Simulation summary

rhombohedral TiFe2BaO6 (R3m, No. 160) was studied in r2SCAN+U, where its formation energy per atom equals -2.53 eV per atom.
Within a learned potential, on a structure that the potential relaxed and DFT didn't, tetragonal Mo2SiO7 (P42/mcm, No. 132) is found to have a volume of the MLFF-optimized structure without DFT optimization of 18.58 A^3/atom, a ΔE_f with both energy and relaxation from an ML potential instead of DFT of -2.137 eV per atom and a ML-potential decomposition energy (negative if stable, structure relaxed by the potential and not by DFT) of 212 meV/atom.
GdFe3B2 (P6/mmm) was studied in r²SCAN, where its bulk modulus K equals 167 GPa.
orthorhombic GaBiO2 (Pna21, No. 33) was studied in r2SCAN+rVV10, where its formation energy per atom equals -1.26 eV per atom.
CuSnP (P-3m1) was studied in r2SCAN+rVV10, where its formation energy per atom equals -0.04 eV per atom.
LaAgMgSe3 (P-1) was studied in r2SCAN+rVV10, where its ρ_calc equals 6.02 g/cc, its ΔE vs. competing phases equals 45 meV/atom, its cohesive energy (E_coh) equals 4.35 eV per atom and its DOS at E_F equals 0.02 per eV per atom.
Within PBEsol, orthorhombic FeMnB2 (Pmmn, No. 59) is found to have a volume of 7.9 A^3/atom.
Within r2SCAN+rVV10, ZrTaVO7 (P21/m) is found to have a total magnetic moment per atom of 0.00 μ_B/atom.
Within r2SCAN+rVV10, trigonal IrInTe (P3m1, No. 156) is found to have a total magnetic moment per atom of 0.00 μ_B/atom.
Within r²SCAN, Ca5CAs2 (C2/m) (remark: the magnetic order is undecided) is found to have a maximum magnetic moment on an individual atom of 0.06 Bohr magnetons, a spontaneous magnetization of 0.01 T and an abs(P(E_F)) of 22 %.
Within r²SCAN, orthorhombic Nb3N4 (Cmcm, No. 63) is found to have a volume of 11.5 A^3/atom.
Within r²SCAN, monoclinic Sn2InAu2Si3 (C2/m, No. 12) is found to have a volume of 22.5 A^3/atom.
monoclinic Ge2Sb2Te2Se3 (C2/m, No. 12) was studied in vdW-DF3-opt2, where its formation energy per atom equals -0.17 eV per atom.
Within r²SCAN, monoclinic Fe2Ho2Si2C (C2/m, No. 12) (remark: 4f moments left out) is found to have a maximum magnetic moment on an individual atom of 1.42 Bohr magnetons, a spontaneous magnetization of 0.00 T, an abs(P(E_F)) of 0.00 % and an energy gain of the FM state over the most stable alternative spin configuration of -36 meV per magnetic atom.
Within r2SCAN+U, monoclinic Cr5La5O14 (C2/c, No. 15) is found to have a total magnetic moment per atom of 0.00 μ_B/atom.
monoclinic Ti2Zn2O5 (P2/m, No. 10) was studied in r2SCAN+U, where its volume equals 11.6 A^3/atom.
Within r2SCAN+rVV10, monoclinic ZrMnSe3 (P21/m, No. 11) is found to have a formation energy per atom of -1.30 eV per atom.
Within r2SCAN+U, monoclinic Ti2ZrO5 (C2/m, No. 12) is found to have a ρ_calc of 4.44 g/cc and a ΔE vs. competing phases of 226 meV/atom.
Within PBEsol, triclinic V11MnN6H2 (P1, No. 1) is found to have a calculated band gap of 0.00 eV.
triclinic TcMoBr7 (P-1, No. 2) was studied in r2SCAN+rVV10, where its volume equals 28.3 A^3/atom.
Within r²SCAN, orthorhombic MoGa2O5 (Pnnm, No. 58) is found to have a ρ_calc of 5.16 g/cc, a ΔE vs. competing phases of 85 meV/atom and a cohesive energy (E_coh) of 5.20 eV per atom.
Within HSE06, trigonal V3Mg2S5 (P-3m1, No. 164) is found to have a calculated band gap of 2.93 eV.
Within r²SCAN, Cd2MnO4 (I4/mmm) is found to have a calculated E_g^dir of 1.07 eV.
Within r2SCAN+rVV10, monoclinic NbO4SeF (P21/c, No. 14) is found to have a ρ_calc of 4.19 g/cc, a ΔE vs. competing phases of 0 meV/atom and a cohesive energy (E_coh) of 5.21 eV per atom.